Calculated properties

## monoclinic Bi2 Ni1 [P2_1/m, no. 11]
r2SCAN+rVV10 results
mass density: 10.79 g/cm³
formation energy with respect to competing phases: 38 meV atom⁻¹
cohesive energy Ec: 3.30 eV/atom
density of states at the Fermi level: 0.52 per eV per atom

## orthorhombic K1 Pb1 Y1 [Pnma, no. 62]
DFT-r2SCAN results
mass density: 5.14 g/cm³
formation energy with respect to competing phases: 88 meV atom⁻¹
cohesive energy Ec: 3.02 eV/atom

## Hf2N [P42/mnm]
DFT-r2SCAN results
mass density: 13.37 g/cm³
cohesive energy Ec: 7.19 eV/atom
density of states at the Fermi level: 0.40 per eV per atom

## trigonal Cs1 Po4 Y1 Zn2 [P-3m1, no. 164]
DFT-r2SCAN results
mass density: 6.63 g/cm³
formation energy with respect to competing phases: 82 meV atom⁻¹
cohesive energy Ec: 2.86 eV/atom

## cubic Co1 Fe2 Ga1 [F-43m, no. 216]
DFT-r2SCAN results
mass density: 8.49 g/cm³
formation energy with respect to competing phases: 69 meV atom⁻¹
cohesive energy Ec: 4.34 eV/atom
density of states at the Fermi level: 0.69 per eV per atom

## orthorhombic Nb1 Ni2 [Immm, no. 71]
DFT-r2SCAN results
mass density: 9.08 g/cm³
cohesive energy Ec: 5.46 eV/atom
density of states at the Fermi level: 0.69 per eV per atom

## monoclinic F3 I1 Pb2 [C2, no. 5]
DFT-r2SCAN results
mass density: 7.32 g/cm³
cohesive energy Ec: 3.68 eV/atom

## monoclinic K2 O8 Os3 [C2/m, no. 12]
r2SCAN+rVV10 results
mass density: 6.97 g/cm³
cohesive energy Ec: 5.19 eV/atom
density of states at the Fermi level: 0.21 per eV per atom

## In2W3O12 [P2/c]
DFT-r2SCAN results
mass density: 7.66 g/cm³
formation energy with respect to competing phases: 6 meV atom⁻¹
cohesive energy Ec: 5.86 eV/atom

## Sr2NiOsO6 [Fm-3m]
DFT-r2SCAN results
mass density: 7.15 g/cm³
formation energy with respect to competing phases: -19 meV atom⁻¹
cohesive energy Ec: 5.42 eV/atom
density of states at the Fermi level: 0.40 per eV per atom

## orthorhombic Cd1 Cl2 S1 Sn1 [Cmcm, no. 63]
r2SCAN+rVV10 results
mass density: 4.50 g/cm³
formation energy with respect to competing phases: -8 meV atom⁻¹
cohesive energy Ec: 3.17 eV/atom
observed: Cd1 Cl2 S1 Sn1 (orthorhombic): density = 4.491 g/cm³ (calculated from X-ray cell)

## triclinic B1 O6 P1 Si1 [P1, no. 1]
DFT-r2SCAN results
mass density: 2.92 g/cm³
formation energy with respect to competing phases: 49 meV atom⁻¹
cohesive energy Ec: 6.09 eV/atom